First-principles data

- Fe3Co4Ga (P4/mmm): optB88-vdW density of states within about 0.2 eV of the Fermi energy 0.621 states/eV per atom, spin polarization near E_F -42.91 %, highest spin moment of any atom 2.751 Bohr magnetons
- Zr3RuCd2 (P4/mmm, #123), lattice fixed to that of Ti3RuCd2: r²SCAN-L density of states within about 0.2 eV of the Fermi energy 0.716 states/eV per atom
- Hf3Te2 (I4/mmm, #139), (001) in-plane biaxial strain of -0.75%: optB88-vdW density of states within about 0.2 eV of the Fermi energy 0.555 states/eV per atom, total energy per atom referenced to zero strain 1.867 meV/atom, mean in-plane stress (negative in compression) -1.552 GPa
- TiMn2Ga (Fm-3m, #225): WC (remark: doubtful) density of states within about 0.2 eV of the Fermi energy 0.637 states/eV per atom, Fermi-surface average of v_F 1.870 10⁵ m/s, spin polarization near E_F -56.37 %, highest spin moment of any atom 1.966 Bohr magnetons
- RuWCN (Amm2, #38): DFT-PBEsol density of states within about 0.2 eV of the Fermi energy 0.491 states/eV per atom
- BaRh3B2 (P6/mmm, #191), +2% biaxial strain in (0001), no Poisson relaxation: PBEsol+SOC density of states within about 0.2 eV of the Fermi energy 0.299 states/eV per atom
- Au4AgSn3 (Pmm2, #25), -2% [001] uniaxial strain: TM density of states within about 0.2 eV of the Fermi energy 0.385 states/eV per atom
- Au2Te2S (C2/m, #12): N12 density of states within about 0.2 eV of the Fermi energy 0.254 states/eV per atom
- Ni2AgSn (P6_3/mmc, #194), lattice fixed to that of Ni2InSn: LAK density of states within about 0.2 eV of the Fermi energy 0.650 states/eV per atom
- Si3CSn2 (Imm2, #44), (100) in-plane biaxial strain of +0.75%: SCAN density of states within about 0.2 eV of the Fermi energy 0.138 states/eV per atom
- nickel monotelluride (NiTe) (Cmcm, #63): DFT-HSE06 density of states within about 0.2 eV of the Fermi energy 0.407 states/eV per atom, Fermi-surface average of v_F 5.908 10⁵ m/s
- HfAl2Mn3 (P4/mmm, #123): rev-vdW-DF2+SOC density of states within about 0.2 eV of the Fermi energy 1.140 states/eV per atom, magnitude of the largest atomic orbital magnetic moment 0.055 Bohr magnetons